Simulation summary

Within r²SCAN with HSE06 band edges, an O vacancy defect in monoclinic rubidium tantalate (site 4i at 0.12 0 0.45) is found to have a 0–0 transition energy for hole capture starting from charge state +1 of 3.73 eV, a structural relaxation energy after a defect of charge +1 captures a hole of 1.32 eV, an average phonon energy for hole capture in charge state +1 of 55 meV, a Huang–Rhys factor (lower bound) for hole capture in the +1 charge state of 24.0, a crossing-point barrier for nonradiative multiphonon hole capture by the center in charge state +1 of 1.09 eV and a PL band maximum ħω_max for radiative capture of a VBM hole in charge state +1 of 2.40 eV.

Within r²SCAN+rVV10 with HSE06 band edges, Se at the As position in RbGe3As3 (Pnma) (site 4c at 0.12 0.25 0.42) is found to have a (+/-) charge transition level above the VBM of 0.77 eV and a (+/-) charge transition level below the CBM of 0.45 eV.

Within HSE06, N migration by the vacancy mechanism in HfO2 (Pca21) (polar orthorhombic, on O's site, paired with a vacancy of O, charge -1) (remark: The program warned of excitonic_instability at the lowest form or on the highest hop, so an electronic state may not be the lowest; At the highest saddle the closed shell isn't the lowest electronic state; If the spin changes on the way, to 2 unpaired electrons, the barrier in HSE06 could be as low as 3.03 eV) is found to have a migration barrier height along [0 0 1] of 3.17 eV and a maximum saddle-point energy of jumps in which the solute moves of 3.02 eV.

Within r²SCAN with HSE06 band edges, Eu at the Mg position in Mg2Si2As3P (C2) (in the growth that favours it most) (remark: further charges may be stable) is found to have an E_f(q = +3, EF = E_VBM) of 1.32 eV, an E_f(q = +2, EF = E_VBM) of 1.56 eV, an E_f(q = +1, EF = E_VBM) of 0.96 eV, an E_f(q = 0, EF = E_VBM) of 1.57 eV, an E_f(q = -1, EF = E_VBM) of 3.81 eV and an E_f(q = -2, EF = E_VBM) of 6.14 eV.

Within DD-RSH-CAM, an O vacancy defect in Pt3Ca2O8 (R-3m) (site 6c at 0 0 0.1) (remark: further charges may be stable) is found to have a (0/-) charge transition level above the VBM of 2.12 eV, a (0/-) charge transition level below the CBM of 2.05 eV, a (-/2-) charge transition level above the VBM of 2.60 eV and a (-/2-) charge transition level below the CBM of 1.57 eV.

Within r2SCAN, the (110) surface of Ga4Ca3O9 (Cmm2) (outermost layer a half-occupied layer of O, subsurface Ga, from the bulk band edges) is found to have an ionization potential (IP) of 6.81 eV.

A F vacancy defect in magnesium difluoride (Pbcn) was studied in DD-RSH-CAM, where its (+/0) charge transition level above the VBM equals 10.60 eV, its (+/0) charge transition level below the CBM equals 3.75 eV, its (0/-) charge transition level above the VBM equals 11.82 eV and its (0/-) charge transition level below the CBM equals 2.53 eV.

Within r2SCAN, the (10-10) surface of CaGaSn (P63/mmc) (ending in half a plane of Ca over GaSn) is found to have an E_surf of 0.95 J/m².

Within r2SCAN, F at the O position paired with a Zr vacancy defect in monoclinic zirconium(IV) oxide (P21/c) (remark: F_O–v_Zr can rearrange into a lower defect; v_Zr can rearrange into a lower defect) is found to have a pair binding energy (energy released on pairing) for (F_O–Vac_Zr)^{3-} from F_O^{+} + Vac_Zr^{4-} of 1.57 eV.

A Sn vacancy defect in chalcopyrite cadmium tin diarsenide (in the growth that favours it most) was studied in r²SCAN+rVV10 with HSE06 band edges, where its E_f(q = +2, EF = E_VBM) equals 1.78 eV, its E_f(q = +1, EF = E_VBM) equals 1.78 eV, its E_f(q = 0, EF = E_VBM) equals 1.61 eV and its E_f(q = -1, EF = E_VBM) equals 2.80 eV.

Within r²SCAN+U, the (001) surface of Ni2Ba2ClF7 (P21/m) (outermost layer Cl, subsurface Ba) is found to have a μ_loc (topmost Ni atoms) of 1.70 μ_B.

Within DD-RSH-CAM, a Se vacancy defect in Pd3Ta2Se8 (Pbam) (site 4h at 0.07 0.38 0.5) (remark: further charges may be stable) is found to have a (+/0) charge transition level above the VBM of 0.40 eV and a (+/0) charge transition level below the CBM of 0.85 eV.

Within r2SCAN, the (0001) surface of Bi2NdLi3 (P-3m1) (outermost layer a half-occupied layer of Li, subsurface Li and Bi) is found to have a direction-averaged surface stress (tensile positive) of 0.0 N/m.

Within DD-RSH-CAM, a H interstitial in barium disilicate (Pnma) is found to have a (+/-) charge transition level above the VBM of 6.36 eV and a (+/-) charge transition level below the CBM of 2.78 eV.

Within HSE06, the (021) surface of AgCsBr2 (Cmcm) (outermost layer Br, subsurface Ag, from the bulk band edges) is found to have an ionization potential (IP) of 7.28 eV.

Within HSE06, an O vacancy defect in PtLa2BaO5 (P4/mbm) (site 2b at 0 0 0.5) (remark: further charges may be stable) is found to have a (2+/0) charge transition level above the VBM of 1.66 eV and a (2+/0) charge transition level below the CBM of 2.01 eV.